formula  symmetry  case  theory  average volume per atom [Å³/atom]
hexagonal intermetallic YAl2  No. 191  -2% isotropic strain within the (0001) plane  DFT (LDA)  19.6